Computed values

We ran r²SCAN on a neutral O vacancy in ErIrO4 in P21/c (remark: 4f moments left out) and found that its change of the net moment by a vacancy is 1.84 μB.
When Mg5SeS4 in I4/mmm is calculated with r2SCAN+rVV10, the static permittivity that screens a point charge is 15.1.
When Sc2S3 in #70 is calculated with HSE06, the volume is 21.3 Å³ per atom.
We ran r²SCAN on IrFeO4 in #109 and found that its density is 8.38 g/cm³, its energy above competing phases is 13 meV/atom and its cohesive energy is 5.04 eV/atom.
We ran GW (G0W0 from r2SCAN) on orthorhombic HfCaO3 (start: r²SCAN) and found that its calculated band gap is 6.88 eV.
When In18Ti36N17Se in #164 (no spin) is calculated with r²SCAN, the density is 6.49 g/cm³, the cohesive energy is 5.26 eV/atom and the states at Fermi level is 0.477 per eV per atom.
When Tl3SbS3 in #160 is calculated with r2SCAN+rVV10, the volume is 27.7 Å³ per atom.
We ran r²SCAN on Al4AuSrGe2 in #123 and found that its formation energy is -0.44 eV per atom.